DFT results

At the HSE06 level, AuTaNbSb$_3$ [I2$_1$2$_1$2$_1$, #24] (remark: doubtful: it includes the strain energy of another functional's geometry) shows a formation energy from the elements of -0.2 eV/atom.
According to AM05, MnP-type MoAs [Pnma, #62] (+1.5% axial strain along [010] at fixed cross-section) has a density of electronic states g(E) within roughly 0.2 eV on either side of the Fermi level of 0.616 states/eV per atom.